DFT results

Formula; Space group; Case; Functional; Remark; Result
trigonal C5 Si7; P3m1, #156; +1.8% [1-100]/[0001] shear strain; GFN1-xTB (tight binding); -; "density of states within about 0.4 eV of the Fermi level 0.149 states/eV per atom; energy relative to the unstrained cell 0.950 meV/atom; shear stress 1.345 GPa"
rhombohedral Fe3 Li3 O8 Pd1; R-3m, #166; biaxially strained by +1.6% in the (0001) plane, cell otherwise fixed; PBEsol; doubtful: two programs disagree under PBEsol; density of states within about 0.4 eV of the Fermi level 0.380 states/eV per atom
MnFe2Co2Ni7; Pmmm; -3% biaxial strain in the (001) plane; PBE; -; "density of states within about 0.4 eV of the Fermi level 0.896 states/eV per atom; spin polarisation near the Fermi level -36.70 %; largest spin moment on one atom 3.129 μB; energy relative to the unstrained cell 16.36 meV/atom; mean in-plane stress, positive in tension -8.463 GPa"
trigonal Al1 Hf2 N3 Ti2; P-3m1, #164; biaxially strained by +1.5% in the (0001) plane, cell otherwise fixed; PBE; -; density of states within about 0.4 eV of the Fermi level 0.305 states/eV per atom
Zr2WTiO8; Pm; -; LDA; doubtful; density of states within about 0.4 eV of the Fermi level 0.428 states/eV per atom
tetragonal Fe1 Mn6 Ni7; P4/mmm, #123; -; PBEsol; -; "density of states within about 0.4 eV of the Fermi level 0.872 states/eV per atom; spin polarisation near the Fermi level -50.61 %; largest spin moment on one atom 3.521 μB"
monoclinic As4 Cd4 Co4 La1 Y1; Pm, #6; -; PBEsol; -; density of states within about 0.4 eV of the Fermi level 0.693 states/eV per atom
tetragonal O2 V1; I4/m, #87; at 10 GPa; PBE; doubtful: the average over energy may be far from the value at the Fermi level itself, and can even change the other way; "density of states within about 0.4 eV of the Fermi level 0.441 states/eV per atom; spin polarisation near the Fermi level 83.22 %"
klockmannite CuSe; P6_3/mmc, #194; -; TPSS; -; density of states within about 0.4 eV of the Fermi level 0.326 states/eV per atom
Mg2Pd; P6222; on the lattice of Mg2Ni; PBEsol; -; density of states within about 0.4 eV of the Fermi level 0.355 states/eV per atom
trigonal Se4 Ta1 W1; P-3m1, #164; using the WTaS4 cell parameters; r2SCAN; -; density of states within about 0.4 eV of the Fermi level 0.347 states/eV per atom
orthorhombic Si8 Ti5 V3; Cmmm, #65; +3% axial strain in the [001] direction; PBEsol; -; "density of states within about 0.4 eV of the Fermi level 0.727 states/eV per atom; energy relative to the unstrained cell 4.970 meV/atom; uniaxial stress, positive in tension 3.841 GPa"
trigonal B5 N8 Sb3; P3m1, #156; using the Al3B5N8 cell parameters; LDA; -; density of states within about 0.4 eV of the Fermi level 0.146 states/eV per atom
orthorhombic Mo1 Pt2 Si3; Pmc2_1, #26; -; PBEsol; -; density of states within about 0.4 eV of the Fermi level 0.210 states/eV per atom
trigonal N6 Nb4 Ta1 Zr1; P3m1, #156; at 15 GPa; PW91; -; density of states within about 0.4 eV of the Fermi level 0.422 states/eV per atom
triclinic Ca1 Co2 O4; P-1, #2; using the CaMn2O4 cell parameters; PBE; -; "density of states within about 0.4 eV of the Fermi level 0.693 states/eV per atom; largest spin moment on one atom 1.567 μB"
rhombohedral Cd1 Co1 O6 Zn4; R3, #146; -; LDA; doubtful; "density of states within about 0.4 eV of the Fermi level 0.227 states/eV per atom; spin polarisation near the Fermi level -87.63 %"
monoclinic ordered Hf0.5Ti0.5MoO4; P2/m, #10; +1.5% axial strain in the [001] direction; r2SCAN; -; "density of states within about 0.4 eV of the Fermi level 0.307 states/eV per atom; spin polarisation near the Fermi level 99.36 %; largest spin moment on one atom 1.053 μB; energy relative to the unstrained cell 1.137 meV/atom; uniaxial stress, positive in tension 2.147 GPa"
TaMn2; P63/mmc; -; r2SCAN; -; density of states within about 0.4 eV of the Fermi level 1.345 states/eV per atom
trigonal ordered CuS0.5Se0.5; P3m1, #156; -1% axial strain in the [11-20] direction; LDA; -; density of states within about 0.4 eV of the Fermi level 0.328 states/eV per atom
LiScCu2O4; P4/mmm; -; PBEsol; -; density of states within about 0.4 eV of the Fermi level 0.205 states/eV per atom
orthorhombic B8 Ba1 Mg1; Pmn2_1, #31; -; PBE; doubtful; density of states within about 0.4 eV of the Fermi level 0.053 states/eV per atom
hexagonal Mo2 Re1 S8 W1; P-6m2, #187; -; r2SCAN; -; density of states within about 0.4 eV of the Fermi level 0.241 states/eV per atom
trigonal Al2 Cu9 Ru1; P-3m1, #164; at 2.5 GPa; r2SCAN; -; density of states within about 0.4 eV of the Fermi level 0.444 states/eV per atom